- reaction Rh(MeCp)(chd)* → Rh(MeCp)* + chd* on Rh(111) precovered with 7.6 O per nm², 1.57 nm² cell, chd: 1,3-cyclohexadiene: RPBE//rev-vdW-DF2 (remark: the layer has a lower arrangement that the search missed; the search may have missed a lower arrangement of the layer; DFT didn't follow the whole path; it binds differently on the clean surface; the clean surface's value is doubtful) ΔE<sub>a</sub>,app (covered − clean), with gas-phase reference states -0.20 eV
- the reaction Ru(Me-amd)2(CO)2* → Ru(Me-amd)(CO)2* + Me-amd* on Ru(0001) precovered with 15.7 Zn per nm², 1.59 nm² cell, Me-amd: N,N'-dimethylacetamidinate: optB88-vdW//rev-vdW-DF2 (remark: the same calculation in rev-vdW-DF2 missed its lab check on clean surfaces' barriers; the clean surface was searched harder than the layer; DFT didn't follow the whole path; it binds differently on the clean surface) ΔE<sub>a</sub>,app (covered − clean), with gas-phase reference states 4.11 eV
- the reaction Mo(C6H6)2* → Mo(C6H6)* + C6H6* on Si-terminated tetragonal MoSi2(112) precovered with 3.6 N(CH3)2 per nm², 1.65 nm² cell: rev-vdW-DF2 (remark: this method missed its lab check on clean surfaces' barriers; the barrier may be too high, as the path starts above the reactants' lowest state; the clean surface's value is doubtful; only an estimate, as no saddle converged; it binds differently on the clean surface) ΔE<sub>a</sub>,app (covered − clean), with gas-phase reference states 0.49 eV
- Mo((CH<sub>3</sub>)<sub>3</sub>CN)2(N(CH<sub>3</sub>)<sub>2</sub>)2* → Mo((CH<sub>3</sub>)<sub>3</sub>CN)2(N(CH<sub>3</sub>)<sub>2</sub>)* + N(CH<sub>3</sub>)<sub>2</sub>* on Mo(110) at an Zn precoverage of 14.3 nm⁻², 1.75 nm² surface supercell: r2SCAN+rVV10//rev-vdW-DF2 (remark: the same calculation in rev-vdW-DF2 missed its lab check on clean surfaces' barriers; DFT didn't follow the whole path; it binds differently on the clean surface) ΔE<sub>a</sub>,app (covered − clean), with gas-phase reference states 3.59 eV